DFT results

| compound | symmetry | system | functional | ΔE_sub [eV] |
|---|---|---|---|---|
| Cs3CdCl5 | I4/mcm | Li substituting for Cd, 1 in 4 | PBEsol | 0.55 |